BEEF-vdW on rescaled rev-vdW-DF2 geometries predicts that I-substituted CoSi2(110) (one Co replaced in the terminating Co/Si plane) (I relaxes off the site) (remark: the same calculation in rev-vdW-DF2 missed its lab check on pure metals) has a formation energy of substitutional I on the Co site, with μ_I from gas-phase HI − ½ H2 and μ_Co from ferromagnetic bulk Co of 0.03 eV and a segregation energy ΔE_seg referenced to a like site 3.8 Å beneath the surface (negative values favour this site) of -5.07 eV.
r2SCAN+rVV10 on rescaled rev-vdW-DF2 geometries gives Rh_Mo in MoSi2(112) (tetragonal, Si-terminated, site depth 1.1 Å) (remark: the same calculation in rev-vdW-DF2 missed its lab check on pure metals) a reaction energy ΔE for host + Rh(s) → Rh-substituted host + Mo(s) of -0.14 eV and a segregation energy ΔE_seg referenced to a like site 5.0 Å beneath the surface (negative values favour this site) of -0.75 eV.
BEEF-vdW on rescaled rev-vdW-DF2 geometries predicts that substitutional As (Ru site, 0.2 Å deep) in Ru/Si-terminated RuSi(110) (CsCl prototype) (As relaxes off the site) (remark: the same calculation in rev-vdW-DF2 missed its lab check on pure metals; metastable, as the impurity lies lower away from the site) has a substitutional impurity formation energy (μ_As set by gaseous AsH3 minus 3/2 H2, μ_Ru by bulk solid Ru) of 0.75 eV and a segregation energy ΔE_seg referenced to a like site 4.2 Å beneath the surface (negative values favour this site) of -2.96 eV.
BEEF-vdW on rescaled rev-vdW-DF2 geometries gives one silicon atom incorporated on the aluminum sublattice in the outermost plane of the aluminum-terminated (100) face of RuAl (remark: the same calculation in rev-vdW-DF2 missed its lab check on pure metals) a reaction energy ΔE for host + Si(s) → Si-substituted host + Al(s) of 0.11 eV and a segregation energy ΔE_seg referenced to a like site 5.8 Å beneath the surface (negative values favour this site) of 0.44 eV.
rev-vdW-DF2 predicts that the Sn_Co defect 0.1 Å beneath the Co/Si-terminated (100) surface of CoSi (Sn relaxes off the site) (remark: this method missed its lab check on pure metals; the clean slab may be magnetic; metastable, as the impurity lies lower away from the site) has a substitution energy (Sn taken from solid α-Sn, Co returned to ferromagnetic solid Co) of 0.23 eV.
RPBE on rescaled rev-vdW-DF2 geometries predicts that Co_Al in Al(111) (site depth 2.4 Å) (remark: the same calculation in rev-vdW-DF2 missed its lab check on pure metals; a lower magnetic state may have been missed) has an E_sub (Co replacing Al, vs. solid Al and FM solid Co) of -0.43 eV.
r2SCAN+rVV10 on rescaled rev-vdW-DF2 geometries predicts that tungsten substituting for a single silicon atom 0.6 Å beneath the nickel-terminated (100) surface of delta-Ni2Si (axes b < a < c) (remark: the same calculation in rev-vdW-DF2 missed its lab check on pure metals; the clean slab may be magnetic) has a reaction energy ΔE for host + W(s) → W-substituted host + Si(s) of 2.87 eV.
r2SCAN+rVV10 on rescaled rev-vdW-DF2 geometries predicts that substitutional Pt at the Ni site 0.7 Å below the Si-terminated NiSi2(111) surface (remark: the same calculation in rev-vdW-DF2 missed its lab check on pure metals) has a substitution energy of Pt for Ni relative to solid Pt and ferromagnetic bulk Ni of -0.11 eV and a segregation energy ΔE_seg referenced to a like site 3.8 Å beneath the surface (negative values favour this site) of -0.15 eV.